Simulation summary

At the r2SCAN+rVV10 level, amorphous Hf-Sc-O (cation ratio Hf:Sc = 53:47) (remark: a learned potential made the glass) shows a dens. of 7.028 g/cm^3, a modulus of elasticity of 149 GPa, an average cation coordination number of 6.16, an average bond length d_avg of 2.106 Å and a formation energy of -3.77 eV/atom.
According to r2SCAN+rVV10, amorphous Ga-Sn-O (cation ratio Ga:Sn = 69:31) (remark: a learned potential made the glass) has a dens. of 5.768 g/cm^3, a modulus of elasticity of 130 GPa, an average cation coordination number of 5.06, an average bond length d_avg of 1.960 Å and a formation energy of -1.91 eV/atom.
According to r2SCAN+rVV10, amorphous In54Mg30Sn16 oxide (remark: a learned potential made the glass) has a dens. of 6.055 g/cm^3, a modulus of elasticity of 120 GPa, an average cation coordination number of 5.53, an average bond length d_avg of 2.114 Å and a formation energy of -2.06 eV/atom.
At the r2SCAN+rVV10 level, amorphous Zr-Al-Hf-Ba-O (cation ratio Zr:Al:Hf:Ba = 35:34:20:11) (remark: a learned potential made the glass) shows a dens. of 5.621 g/cm^3, a modulus of elasticity of 124 GPa, an average cation coordination number of 5.85, an average bond length d_avg of 2.141 Å and a formation energy of -3.50 eV/atom.
According to r2SCAN+rVV10, amorphous Hf72Nb28 oxide (remark: a learned potential made the glass) has a dens. of 7.919 g/cm^3, a modulus of elasticity of 132 GPa, an average cation coordination number of 6.32, an average bond length d_avg of 2.074 Å and a formation energy of -3.46 eV/atom.
At the r2SCAN+rVV10 level, amorphous germanium-antimony-tellurium-sulfur (9 at.% Ge, 15 at.% Sb, 32 at.% Te and 44 at.% S) (remark: a learned potential made the glass) shows a dens. of 4.416 g/cm^3, a modulus of elasticity of 20.0 GPa, a mean coordination number of 2.43, an average bond length d_avg of 2.507 Å and a formation energy of -0.106 eV/atom.
At the r2SCAN+rVV10 level, amorphous Al39Hf34Sr27 oxide (remark: a learned potential made the glass) shows a dens. of 5.831 g/cm^3, a modulus of elasticity of 109 GPa, an average cation coordination number of 5.59, an average bond length d_avg of 2.159 Å and a formation energy of -3.44 eV/atom.
At the r2SCAN+rVV10 level, amorphous Ta/Al-doped HfO2 (12 cation % Ta and 7 cation % Al) (remark: a learned potential made the glass) shows a dens. of 9.017 g/cm^3, a modulus of elasticity of 147 GPa, an average cation coordination number of 6.24, an average bond length d_avg of 2.074 Å and a formation energy of -3.59 eV/atom.
At the r2SCAN+rVV10 level, amorphous IGZO (In:Zn:Ga = 77:16:7) (remark: a learned potential made the glass) shows a dens. of 6.664 g/cm^3, a modulus of elasticity of 103 GPa, an average cation coordination number of 5.31, an average bond length d_avg of 2.123 Å and a formation energy of -1.77 eV/atom.
At the DFT-r2SCAN level, amorphous iron-cobalt-boron (37 at.% Fe, 33 at.% Co and 30 at.% B) (remark: a learned potential made the glass) shows a dens. of 7.588 g/cm^3, a mean coordination number of 12.0, an average bond length d_avg of 2.376 Å and a formation energy of -0.0350 eV/atom.
According to r2SCAN+rVV10, amorphous germanium-tellurium-sulfur (39 at.% Ge, 50 at.% Te and 11 at.% S) (remark: a learned potential made the glass) has a dens. of 5.100 g/cm^3, a modulus of elasticity of 23.7 GPa, a mean coordination number of 2.80, an average bond length d_avg of 2.607 Å and a formation energy of 0.00277 eV/atom.
At the r2SCAN+rVV10 level, amorphous germanium-antimony-tellurium (29 at.% Ge, 19 at.% Sb and 52 at.% Te) (remark: a learned potential made the glass) shows a dens. of 5.664 g/cm^3, a modulus of elasticity of 25.7 GPa, a mean coordination number of 2.90, an average bond length d_avg of 2.781 Å and a formation energy of 0.0454 eV/atom.
At the r2SCAN+rVV10 level, amorphous Al-Y-Hf-Si-O (cation ratio Al:Y:Hf:Si = 44:23:19:14) (remark: a learned potential made the glass) shows a dens. of 4.855 g/cm^3, a modulus of elasticity of 123 GPa, an average cation coordination number of 5.19, an average bond length d_avg of 1.993 Å and a formation energy of -3.44 eV/atom.
According to r2SCAN+rVV10, amorphous germanium-arsenic-selenium (40 at.% Ge, 21 at.% As and 39 at.% Se) (remark: a learned potential made the glass) has a dens. of 4.732 g/cm^3, a modulus of elasticity of 31.1 GPa, a mean coordination number of 3.02, an average bond length d_avg of 2.457 Å and a formation energy of -0.0699 eV/atom.
According to r2SCAN+rVV10, amorphous germanium-arsenic-selenium (22 at.% Ge, 26 at.% As and 52 at.% Se) (remark: a learned potential made the glass) has a dens. of 4.420 g/cm^3, a modulus of elasticity of 18.4 GPa, a mean coordination number of 2.69, an average bond length d_avg of 2.419 Å and a formation energy of -0.105 eV/atom.
According to r2SCAN+rVV10, amorphous Ge41As28S31 (remark: a learned potential made the glass) has a dens. of 4.190 g/cm^3, a modulus of elasticity of 41.0 GPa, a mean coordination number of 3.11, an average bond length d_avg of 2.406 Å and a formation energy of -0.0522 eV/atom.
At the r2SCAN+rVV10 level, amorphous La85Al15 oxide (remark: a learned potential made the glass) shows a dens. of 5.851 g/cm^3, a modulus of elasticity of 77.8 GPa, an average cation coordination number of 6.07, an average bond length d_avg of 2.393 Å and a formation energy of -3.60 eV/atom.
According to r2SCAN+rVV10, amorphous B53Si29La18 oxynitride with 24% N (remark: a learned potential made the glass) has a dens. of 3.379 g/cm^3, a modulus of elasticity of 79.6 GPa, an average cation coordination number of 4.12, an average bond length d_avg of 1.846 Å and a formation energy of -2.45 eV/atom.
According to r2SCAN+rVV10, amorphous germanium-antimony-tellurium (29 at.% Ge, 22 at.% Sb and 49 at.% Te) (remark: a learned potential made the glass) has a dens. of 5.665 g/cm^3, a modulus of elasticity of 26.6 GPa, a mean coordination number of 2.87, an average bond length d_avg of 2.769 Å and a formation energy of 0.0532 eV/atom.
At the r2SCAN+rVV10 level, amorphous germanium-tellurium (43 at.% Ge and 57 at.% Te) (remark: a learned potential made the glass) shows a dens. of 5.480 g/cm^3, a modulus of elasticity of 26.7 GPa, a mean coordination number of 2.89, an average bond length d_avg of 2.710 Å and a formation energy of 0.0610 eV/atom.
According to r2SCAN+rVV10, amorphous Sn56Zn26Ga11In7 oxide (remark: a learned potential made the glass) has a dens. of 6.283 g/cm^3, a modulus of elasticity of 119 GPa, an average cation coordination number of 5.36, an average bond length d_avg of 2.043 Å and a formation energy of -1.74 eV/atom.
At the r2SCAN+rVV10 level, amorphous Si32.5Sr11.4O15.1N40.9 (remark: a learned potential made the glass) shows a dens. of 3.444 g/cm^3, a modulus of elasticity of 133 GPa, an average cation coordination number of 4.69, an average bond length d_avg of 2.075 Å and a formation energy of -1.70 eV/atom.
According to r2SCAN+rVV10, amorphous indium-arsenic-antimony-sulfur (13 at.% In, 39 at.% As, 17 at.% Sb and 31 at.% S) (remark: a learned potential made the glass) has a dens. of 4.785 g/cm^3, a modulus of elasticity of 33.3 GPa, a mean coordination number of 3.16, an average bond length d_avg of 2.574 Å and a formation energy of -0.137 eV/atom.
At the r2SCAN+rVV10 level, amorphous Hf26.9Zr7.2O61.3N4.6 (remark: a learned potential made the glass) shows a dens. of 8.699 g/cm^3, a modulus of elasticity of 146 GPa, an average cation coordination number of 6.33, an average bond length d_avg of 2.114 Å and a formation energy of -3.57 eV/atom.